Computed values

| formula | symmetry | theory | remark | mixing enthalpy with respect to P63/mmc WSe₂ and P63/mmc WS₂ [meV/atom] |
|---|---|---|---|---|
| W₄Se₇S | Cm, No. 8 | PET-OMat-S+D3(BJ) (machine-learned potential) | - | 1.089 |
| WSeS | C2/m, No. 12 | OFR2 | doubtful: it includes the strain energy of another functional's geometry | 0.794 |